Calculated properties

clean AlN(000-1)-(2×2) surface with Al adatoms, reaction Ga(C2H5)3(g) → Ga(C2H5)2* + C2H5* (dissociative adsorption; Ga(C2H5)2 goes to the N rest atom and C2H5 to the Al adatom) at an adatom and the nearest rest atom (bare Al and bare N), lateral cell area of 1.00 nm² | r²SCAN+rVV10 | TS distance between the Ga and N atoms that become bonded 1.98 Å | TS distance between the C and Al atoms that become bonded 2.26 Å | TS bond length of the Ga–C bond that is cleaved 2.21 Å | lower bound on ν‡ (imaginary mode, absolute value) 305 1/cm